First-principles data

compound; symmetry; method; lowest optical phonon at the zone centre (negative if imaginary) [cm⁻¹]
KGaTe₂; I4/mcm, no. 140; DFT (PBEsol); 56.24